We ran r²SCAN on the (110) face of BiC$_{4}$Y$_{8}$ [C2/m] (3.5 Å slab) and found that its mean nearest-neighbour distance is 2.347 Å, its extent of the slab's atomic coordinates along the surface normal is 2.776 Å and its smallest interatomic separation is 2.241 Å.

When the (100) surface of Co7Cu [Imm2] (3.7 Å film) is calculated with r²SCAN, the mean nearest-neighbour distance is 2.342 Å, the extent of the slab's atomic coordinates along the surface normal is 2.498 Å and the smallest interatomic separation is 2.253 Å.

We ran r²SCAN on the (100) surface of Ru2CoNiAl4 [I4/mmm] (10.4 Å film) and found that its mean nearest-neighbour distance is 2.478 Å, its extent of the slab's atomic coordinates along the surface normal is 8.396 Å and its smallest interatomic separation is 2.385 Å.

We ran r²SCAN on the (110) face of hafnium zinc silicide Hf$_{2}$ZnSi [P2$_{1}$/m] (8.9 Å slab) and found that its mean nearest-neighbour distance is 2.569 Å, its extent of the slab's atomic coordinates along the surface normal is 8.227 Å and its smallest interatomic separation is 2.369 Å.